We ran HSE06 on r²SCAN+rVV10 geometries on layer-doped antipolar Pbca ZrO2 (6.25% Ge on a cation basis, filling in turn neighboring cation planes whose normal is the polar phase's b axis) (Zr30Ge2O64 cell at its equilibrium lattice parameters) (remark: not checked against measurements) and found that its highest filled level relative to the polar Pca21 phase's (aligned at the anions) is -0.02 eV and its lowest empty level relative to the polar Pca21 phase's (aligned at the anions) is -0.33 eV.